Within r2SCAN meta-GGA, a free-standing 0.73 nm thick (111) film of Mo in Im-3m (8 atomic layers, with 5.8 F atoms/nm² adsorbed in an ordered layer on the top face) is found to have a vertical distance of fluorine above the slab's uppermost atom of 1.27 angstrom and a closest contact distance from adsorbed fluorine to any molybdenum atom of 2.10 angstrom.